crystal & space group & case & method & calculated band gap [eV] \\
\hline
AuLiNb & Cmme & under 12 GPa pressure & BLYP & 0.00 \\
AgInTaZn & P4mm & - & HSE06 & 0.00 \\
AsBiK$_2$Mg$_2$ & P4mm & - & MN15 & 2.03 \\
CdMgSSe$_2$Zn & Cc & under uniaxial strain of +1.5% in the [010] direction & PBEsol & 1.50 \\